According to r2SCAN with spin–orbit coupling, Pd15P2 (R-3) (r2SCAN structure) has a ρλ along the a axis at constant λ of 22.3 ×10⁻¹⁶ Ω m², a ρ₀λ product along c (constant mean free path approximation) of 23.9 ×10⁻¹⁶ Ω m² and a resistivity × mean free path (constant MFP, based on direction-averaged conductivity) of 22.9 ×10⁻¹⁶ Ω m². At the GGA-PBEsol level, TiRhSi (Pnma) (r2SCAN structure, axes b < a < c) shows a ρλ along the a axis at constant λ of 20.9 ×10⁻¹⁶ Ω m², a ρ₀λ product along b (constant mean free path approximation) of 14.8 ×10⁻¹⁶ Ω m², a ρ₀λ product along c (constant mean free path approximation) of 12.3 ×10⁻¹⁶ Ω m² and a resistivity × mean free path (constant MFP, based on direction-averaged conductivity) of 15.2 ×10⁻¹⁶ Ω m². According to r2SCAN with spin–orbit coupling, LuCuSi (P6_3/mmc) (r2SCAN structure) has a ρλ along the a axis at constant λ of 20.8 ×10⁻¹⁶ Ω m², a ρ₀λ product along c (constant mean free path approximation) of 34.5 ×10⁻¹⁶ Ω m² and a resistivity × mean free path (constant MFP, based on direction-averaged conductivity) of 24.0 ×10⁻¹⁶ Ω m². At the r²SCAN level, CaZnSi (P6_3/mmc) (r2SCAN structure) shows a ρλ along the a axis at constant λ of 91.0 ×10⁻¹⁶ Ω m², a ρ₀λ product along c (constant mean free path approximation) of 91.6 ×10⁻¹⁶ Ω m² and a resistivity × mean free path (constant MFP, based on direction-averaged conductivity) of 91.2 ×10⁻¹⁶ Ω m². At the HSE level, LaCoSi3 (I4mm) (r2SCAN structure) shows a ρλ along the a axis at constant λ of 16.4 ×10⁻¹⁶ Ω m², a ρ₀λ product along c (constant mean free path approximation) of 20.2 ×10⁻¹⁶ Ω m² and a resistivity × mean free path (constant MFP, based on direction-averaged conductivity) of 17.5 ×10⁻¹⁶ Ω m². According to r²SCAN, HfOsP (P-62m) (r2SCAN structure) has a ρλ along the a axis at constant λ of 30.5 ×10⁻¹⁶ Ω m², a ρ₀λ product along c (constant mean free path approximation) of 8.13 ×10⁻¹⁶ Ω m² and a resistivity × mean free path (constant MFP, based on direction-averaged conductivity) of 15.9 ×10⁻¹⁶ Ω m². According to r²SCAN, alpha-vanadium hemicarbide (r2SCAN structure, axes a < c < b) has a ρλ along the a axis at constant λ of 17.4 ×10⁻¹⁶ Ω m², a ρ₀λ product along b (constant mean free path approximation) of 27.2 ×10⁻¹⁶ Ω m², a ρ₀λ product along c (constant mean free path approximation) of 17.0 ×10⁻¹⁶ Ω m² and a resistivity × mean free path (constant MFP, based on direction-averaged conductivity) of 19.6 ×10⁻¹⁶ Ω m². At the r2SCAN with spin–orbit coupling level, β-Ta2H (C222) (r2SCAN structure, axes a < b < c) shows a ρλ along the a axis at constant λ of 8.04 ×10⁻¹⁶ Ω m², a ρ₀λ product along b (constant mean free path approximation) of 9.86 ×10⁻¹⁶ Ω m², a ρ₀λ product along c (constant mean free path approximation) of 10.1 ×10⁻¹⁶ Ω m² and a resistivity × mean free path (constant MFP, based on direction-averaged conductivity) of 9.24 ×10⁻¹⁶ Ω m². At the LAK level, Ca3Ag2Al7 (R-3m) (r2SCAN structure) shows a ρλ along the a axis at constant λ of 13.4 ×10⁻¹⁶ Ω m², a ρ₀λ product along c (constant mean free path approximation) of 27.7 ×10⁻¹⁶ Ω m² and a resistivity × mean free path (constant MFP, based on direction-averaged conductivity) of 16.2 ×10⁻¹⁶ Ω m². At the r2SCAN with spin–orbit coupling level, LiIrB (Fddd) (r2SCAN structure, axes a < b < c) shows a ρλ along the a axis at constant λ of 59.8 ×10⁻¹⁶ Ω m², a ρ₀λ product along b (constant mean free path approximation) of 46.7 ×10⁻¹⁶ Ω m², a ρ₀λ product along c (constant mean free path approximation) of 88.0 ×10⁻¹⁶ Ω m² and a resistivity × mean free path (constant MFP, based on direction-averaged conductivity) of 60.6 ×10⁻¹⁶ Ω m². According to HSE, Li2Ni12P7 (P-6) (r2SCAN structure) has a ρλ along the a axis at constant λ of 28.7 ×10⁻¹⁶ Ω m², a ρ₀λ product along c (constant mean free path approximation) of 12.4 ×10⁻¹⁶ Ω m² and a resistivity × mean free path (constant MFP, based on direction-averaged conductivity) of 19.9 ×10⁻¹⁶ Ω m². At the GGA-PBEsol level, Heusler Ni2NbAl (remark: not checked against measurements; the phonons aren't converged; the lattice has imaginary phonons at 295 K in one or more functionals) shows a ρλ at constant λ of 12.6 ×10⁻¹⁶ Ω m². According to TASK, YCo2Si2 (I4/mmm) (remark: not checked against measurements) has a ρλ along the a axis at constant λ of 17.4 ×10⁻¹⁶ Ω m², a ρ₀λ product along c (constant mean free path approximation) of 10.9 ×10⁻¹⁶ Ω m² and an orientation-averaged ρ₀λ figure of merit in the constant-mean-free-path approximation of 14.5 ×10⁻¹⁶ Ω m². According to HSE, LuAgSi (P-62m) (r2SCAN structure) has a ρλ along the a axis at constant λ of 134 ×10⁻¹⁶ Ω m², a ρ₀λ product along c (constant mean free path approximation) of 57.1 ×10⁻¹⁶ Ω m² and a resistivity × mean free path (constant MFP, based on direction-averaged conductivity) of 92.6 ×10⁻¹⁶ Ω m². According to r2SCAN with spin–orbit coupling, MgAgAs-type YAuPb (r2SCAN structure) (remark: its Fermi surface is small, so slight doping could change this greatly; it has a gap, or nearly one, in some functional, so may be no metal) has a ρλ at constant λ of 324 ×10⁻¹⁶ Ω m². At the r2SCAN with spin–orbit coupling level, Zr5AgIn3 (P6_3/mcm) (r2SCAN structure) shows a ρλ along the a axis at constant λ of 31.9 ×10⁻¹⁶ Ω m², a ρ₀λ product along c (constant mean free path approximation) of 9.92 ×10⁻¹⁶ Ω m² and a resistivity × mean free path (constant MFP, based on direction-averaged conductivity) of 18.4 ×10⁻¹⁶ Ω m².